Computed values

As measured, PbFe12O19 (P63/mmc) has a band gap of 2.3 eV (n-type electrode).
Task: estimate the r2SCAN0 result for lead hexaferrite (PbFe12O19) (on the r2SCAN+U structure).
Answer: calculated band gap 4.16 eV